DFT results

Calculations on PaFeF6 (Immm) with r2SCAN+U yield a b-axis electron effective mass of 5.7 mₑ, an electron effective mass along the a axis of 5.9 mₑ and an electron m* (∥ c) of 11 mₑ.

With DFT (r2SCAN), we obtain for Ca4NaF10 (C2/m) an electron effective mass along the a axis of 43 mₑ.

With r2SCAN+U, we obtain for Mn8Bi3LaO20 (Pm) a b-axis electron effective mass of 2.2 mₑ and an electron effective mass along the a axis of 6.0 mₑ.

With r2SCAN+rVV10, we obtain for Sr2CdI6 (P-31m) an effective mass of electrons in the (001) plane of 0.53 mₑ and an electron m* (∥ c) of 0.54 mₑ.

With r2SCAN+rVV10, we obtain for Ca2SI2 (R-3m) an effective mass of electrons in the (001) plane of 0.56 mₑ and an electron m* (∥ c) of 7.8 mₑ.

With r2SCAN+rVV10, we obtain for C10H6Br2Cl4CuN2 (C2/c) a b-axis electron effective mass of 34 mₑ.

Calculations on ZrRhLiO4 (Imma) with DFT (r2SCAN) yield an electron m* (∥ c) of 0.78 mₑ, a b-axis electron effective mass of 0.89 mₑ and an electron effective mass along the a axis of 1.0 mₑ.

Calculations on Hg5CsCl11 (C2/m) with r2SCAN+rVV10 yield an electron effective mass in a direction tilted 3 degrees from the perpendicular to the ab plane of 0.32 mₑ, a b-axis electron effective mass of 0.68 mₑ and an effective electron mass at 3° to the a direction of 0.76 mₑ.

Calculations on CrPbK2Cl6 (P-1) with r2SCAN+U+rVV10 yield a b-axis electron effective mass of 2.3 mₑ and an effective electron mass at 2° to the a direction of 15 mₑ.

With r2SCAN+U, we obtain for Mn6MgO12 (Cc) a b-axis electron effective mass of 5.2 mₑ, a conduction-band effective mass 26° off the bc-plane normal of 12 mₑ and an effective mass of electrons at an angle of 7° to [10−1] of 37 mₑ.

With r2SCAN+rVV10, we obtain for BiBaLiCl6 (P312) an effective mass of electrons in the (001) plane of 1.1 mₑ and an electron m* (∥ c) of 0.87 mₑ.

Calculations on MnRbBr2Cl (R-3m) with r2SCAN+U+rVV10 yield an effective mass of electrons in the (001) plane of 2.0 mₑ.

With r2SCAN+rVV10, we obtain for InSBr (P21/c) an electron effective mass in a direction tilted 9 degrees from the perpendicular to the ab plane of 0.38 mₑ, a b-axis electron effective mass of 0.45 mₑ and an effective electron mass at 9° to the a direction of 0.47 mₑ.

Calculations on Ba2YO3F (P4/nmm) with DFT (r2SCAN) yield an effective mass of electrons in the (001) plane of 0.55 mₑ and an electron m* (∥ c) of 3.6 mₑ.

Calculations on RhMgNa2F8 (Cmmm) with DFT (r2SCAN) yield an electron effective mass along the a axis of 36 mₑ and a b-axis electron effective mass of 43 mₑ.

With DFT (r2SCAN), we obtain for SrLiC3O3N3 (C2/c) a b-axis electron effective mass of 1.3 mₑ, an electron effective mass in a direction tilted 6 degrees from the perpendicular to the ab plane of 2.8 mₑ and an effective electron mass at 6° to the a direction of 21 mₑ.

With DFT (r2SCAN), we obtain for DyK3Si2O7 (P6_3/mcm) an effective mass of electrons in the (001) plane of 0.62 mₑ and an electron m* (∥ c) of 0.52 mₑ.

With DFT (r2SCAN), we obtain for AlInMgF6 (P312) an effective mass of electrons in the (001) plane of 0.75 mₑ and an electron m* (∥ c) of 1.6 mₑ.

With r2SCAN+rVV10, we obtain for ZrS2 (P63mc) an effective mass of electrons in the (001) plane of 0.53 mₑ and an electron m* (∥ c) of 15 mₑ.

Calculations on Fe3Ca3N5 (P-1) with DFT (r2SCAN) yield an effective mass of electrons at an angle of 7° to the crystallographic c axis of 1.7 mₑ, a conduction-band effective mass 7° off the bc-plane normal of 3.3 mₑ and an effective electron mass at 9° to the b* axis of 4.2 mₑ.

With r2SCAN+rVV10, we obtain for Zn2LiNaBr6 (C2/c) an effective electron mass at 3° to the a direction of 0.36 mₑ, an electron effective mass in a direction tilted 3 degrees from the perpendicular to the ab plane of 0.38 mₑ and a b-axis electron effective mass of 0.42 mₑ.

Calculations on PdHgTl2Cl6 (C2/m) with r2SCAN+rVV10 yield a b-axis electron effective mass of 0.69 mₑ, an effective mass of electrons at an angle of 10° to the crystallographic c axis of 3.7 mₑ and a conduction-band effective mass 10° off the bc-plane normal of 15 mₑ.

Calculations on Zn2Cr3O8 (P-1) with r2SCAN+U yield an effective mass of electrons at an angle of 18° to [1−10] of 2.4 mₑ, an effective mass of electrons at an angle of 15° to the crystallographic c axis of 3.1 mₑ and an effective mass of electrons at an angle of 14° to [11−1] of 13 mₑ.

With DFT (r2SCAN), we obtain for Nb4Ir5Sb5 (I-4) an effective mass of electrons in the (001) plane of 0.83 mₑ and an electron m* (∥ c) of 0.40 mₑ.